DFT results

DFT (r2SCAN) run on ordered ZrSnS₁.₅Se₂.₅ (space group No. 156), neutral V_Se (site 5 of 5), supercell of 36 atoms (remark: doubtful: the moment doesn't fit the electron count, so bands are partly filled on this k-mesh) finished: net μ_spin per cell = 1.621 Bohr magnetons, maximum atom-resolved spin moment = 0.299 Bohr magnetons
EAM (force field) run on Al₁₂NiCu (space group No. 148) finished: Debye temperature ΘD from the average sound velocity = 433.6 K
DFT (r2SCAN) run on Mo₆WTa₂ (space group No. 12) finished: calculated bandgap = 0.00 eV
SOGGA11 run on Sc₄GeTeSe₂ (space group No. 10), neutral V_Sc (next to 2 Ge, 3 Se and 1 Te), supercell of 32 atoms finished: density of electronic states g(E) within roughly 0.4 eV on either side of the Fermi level = 0.366 states/eV per atom
vdW-DF3-opt2 run on titanium aluminide (TiAl) (space group No. 51), Zr_Ti (next to 6 Al and 6 Ti), 1 out of 16 (remark: doubtful: it includes the strain energy of another functional's geometry) finished: ΔE_sub = 0.21 eV
SevenNet-l3i5 (machine-learned potential) run on lanthanum copper oxytelluride (LaCuOTe) (space group No. 129), As_Te, 1 out of 8 finished: ΔE_sub = 0.31 eV
vdW-DF3-opt2 run on MgNbPt2 (space group P4/mmm) finished: density of electronic states g(E) within roughly 0.4 eV on either side of the Fermi level = 0.432 states/eV per atom
DFT (r2SCAN) run on Zn₂SnMgO₄(010) slab (space group No. 8), 6.7 Å thick film finished: average nearest-neighbor distance = 1.937 Å, slab thickness between the outermost nuclei = 5.789 Å, shortest interatomic distance d_min = 1.874 Å
hybrid DFT (HSE06) run on Rh₇PdMo (space group No. 44) (remark: doubtful: it includes the strain energy of another functional's geometry) finished: energy of mixing ΔE_mix (reference states: MoPd₈ and MoRh₈, both in space group I4/mmm) = 13.77 meV per atom
SCAN run on CdZnMgS₂Se (space group No. 9) finished: strong-absorption edge at α = 10 × 10⁴ cm⁻¹ = 3.833 eV, R at 589 nm = 17.89 %, index of refraction at 589 nm = 2.466, absorption index k at 589 nm = 0.000, index of refraction at 193 nm = 2.392, absorption index k at 193 nm = 1.508
PBEsol+DMFT run on FeRuSi (space group No. 63), Co_Fe, 8.33% Co substitution finished: highest long-lived on-site d-electron moment in the paramagnetic (PM) phase = 1.263 Bohr magnetons, largest instantaneous d-shell magnetic moment = 2.044 Bohr magnetons
DFT (PBEsol) run on CuZrGe₂ (space group No. 129), As_Ge (4-fold site), 1 out of 16 finished: ΔE_sub = -0.54 eV
mTASK run on Li₈TeSe₃O₁₆ (space group No. 3), neutral V_Li (site 2 of 5), supercell of 28 atoms finished: net μ_spin per cell = 1 Bohr magnetons, maximum atom-resolved spin moment = 0.719 Bohr magnetons
DFT (r2SCAN) run on Ca3Pt2Ni7 (space group R-3m), neutral Ni vacancy (7-fold site), 36-atom cell finished: density of electronic states g(E) within roughly 0.4 eV on either side of the Fermi level = 0.798 states/eV per atom, degree of spin polarisation around EF = -41.41 %, net μ_spin per cell = 8.303 Bohr magnetons, maximum atom-resolved spin moment = 0.491 Bohr magnetons
r2SCAN+D3(BJ) run on Mg₇Sb (space group No. 187), neutral V_Mg (site 1 of 3), 48-atom simulation cell, Mg-rich chemical potentials (remark: doubtful: it includes the strain energy of another functional's geometry) finished: defect formation energy = 1.13 eV
r2SCAN+rVV10 run on Cr₅Ba₅O₁₄ (space group No. 164), F_O (2-fold site), 1 out of 14 (remark: not the ground state) finished: ΔE_sub = -0.79 eV